DFT results

1. divanadium nitride (P42/mnm, tetragonal): r2SCAN, from the optical spectrum ωp,intra 3.66 eV
2. CaMg2Rh (Pnma, orthorhombic): r2SCAN, from the optical spectrum ωp,intra 3.80 eV
3. Lu2ZrN3 (P-3m1, trigonal): r2SCAN, from the optical spectrum ωp,intra 4.77 eV
4. pentacopper silicide (P-62m, hexagonal): r2SCAN, from the optical spectrum ωp,intra 7.24 eV